First-principles data

In-Ga-Zn oxide (amorphous, 2:3:1 metal atomic ratio), O atom (bonded to 2 In, 1 Ga and 1 Zn; to 1 In, 1 Ga and 1 Zn without the defect; 3.08 Å from the defect) at an O vacancy holding one H (charge +1; as H on metal; the missing O was bonded to 1 In, 1 Ga and 2 Zn; nearest metals Zn at 1.9 Å, Zn at 2.0 Å, Ga at 2.1 Å, In at 2.4 Å and In at 3.3 Å) by HSE06 on r2SCAN geometries (remark: such values missed their lab check; a learned potential made the glass; the sign means little, as η is near 1) → ¹⁷O C_Q 3.67 MHz
amorphous GaZnO_x (Ga/Zn = 1/2), O atom (bonded to 1 Ga and 3 Zn; 2.90 Å from the defect) at interstitial H (charge -1; as H on metal; nearest metals Ga at 1.6 Å, Zn at 1.7 Å, Zn at 2.8 Å, Ga at 3.1 Å and Zn at 3.4 Å) by LAK on r2SCAN geometries (remark: such values missed their lab check; a learned potential made the glass; usually not the lowest form at this charge; includes a lasting rearrangement of the glass) → ¹⁷O C_Q -2.31 MHz